Calculated properties

vdW-DF3-opt1 run on orthorhombic Ba3Au4 (Immm) (remark: doubtful: it includes the strain energy of another functional's geometry) finished: enthalpy of formation = -0.7 eV per atom
r²SCAN run on hexagonal Zr5Ge4 (P6_3/mcm) finished: N(E) within ~0.4 eV of E_F = 0.483 states/eV per atom
LDA run on monoclinic Ge2Si3 (C2/c), (001) surface plane, 9.3 Å film, hydrogen-capped finished: IP = 4.9 eV
r²SCAN run on monoclinic Ti5Mo5Ge3Si3 (Cm), Mn_Ti (next to 2 Ge, 2 Mo, 3 Si and 4 Ti), 1 in 10 finished: unit-cell edge length a = 9.094 angstrom, length of lattice vector b = 9.102 angstrom, lattice constant c = 7.348 angstrom, average bond length at the dopant site (11 nearest neighbors) = 2.808 angstrom, relative variation of the volume per atom = -0.337 %